r²SCAN+rVV10 with HSE06 band edges predicts that AgBr (100) grown on BiOI (001) has a valence band offset ΔEv (positive if lower in BiOI) of 1.43 eV and a conduction band offset ΔEc (positive if lower in BiOI) of 1.36 eV. r²SCAN+rVV10 predicts that CaS (100) covered by In (101) (remark: this method failed a lab check: work of separation) has an interfacial work of separation of 0.496 J/m^2. r²SCAN+rVV10 predicts that Co (0001) deposited on Ti-terminated PbTiO3 (100) has an interface spacing of 1.88 Å. r²SCAN+rVV10 predicts that MgTi2O5 (001) covered by Al (111) (remark: this method failed a lab check: work of separation) has an interfacial work of separation of 1.03 J/m^2. r2SCAN meta-GGA gives Ca4Ag4Bi2O9 (#147) (no spin) an atomic volume of 16.0 Å3/atom. r²SCAN+rVV10 predicts that LiF (100) covered by Cr2AlC (0001) (remark: this method failed a lab check: work of separation) has an interfacial work of separation of 0.395 J/m^2. r²SCAN+rVV10 gives CsO (010) covered by WSe2 (0001) an interfacial work of separation of 0.364 J/m^2, a minimum distance across the interface d_min of 3.27 Å and an interface dipole barrier of 1.52 eV. r2SCAN meta-GGA predicts that Ta3Re3Co2B (#189) has a strain ε of the best symmetry-retaining coincidence lattice with ZnO(0001) of 4.5 %, a MCIA on ZnO(0001) (mismatch ≤ 2%) of 118 Å², an epitaxial strain on ZnO(0001) (best simple symmetry-preserving lattice match) of 4.5 % and a strain ε at the optimal simple lattice match with ZnO(0001) of 4.5 %.